When the (11$\bar{2}$0) surface of rhombohedral ordered Na$_{0.5}$K$_{0.5}$Cl [R$\bar{3}$m] (10.6 Å thick) is calculated with HSE06@PBE, the calculated E$_g$ is 5.57 eV.
When a neutral P vacancy in FePI [Pmn21] (24-atom cell) is calculated with PBEsol (remark: doubtful: the moment doesn't fit the electron count, so bands are partly filled on this k-mesh), the net spin magnetic moment per cell is 0.852 μ_B and the highest spin magnetic moment among all atomic sites is 0.346 μ_B.
We ran rev-vdW-DF2 on an I-on-Se substitution (site 2 of 2) in orthorhombic ordered PbS$_{0.25}$Se$_{0.75}$ [Pmm2] (dopant: I, 8.33%) and found that its unit cell dimension a is 4.345 Å, its lattice constant b is 12.31 Å, its lattice constant c is 4.363 Å, its doped-site bond distance d$_{avg}$, averaged over the 6 nearest neighbours is 3.315 Å and its per-atom volume change ΔV/V$_0$ is 1.625 %.
When a neutral W monovacancy (site 1 of 2) in trigonal ordered W$_{0.5}$Mo$_{0.5}$S$_{1.25}$Se$_{0.75}$ [P3m1] (36-atom host supercell) is calculated with LDA, the highest spin magnetic moment among all atomic sites is 0.000 μ_B.